crystal	space group	system	functional	remark	surface energy [J/m²]
GaAl3S6	Cm	(010) surface, 5.4 Å film	vdW-DF	doubtful: it includes the strain energy of another functional's geometry	0.36
Li2PtF6 (lithium hexafluoroplatinate(IV))	P4_2/mnm	(001) surface, 4.6 Å thick	DFT (LDA)	-	0.60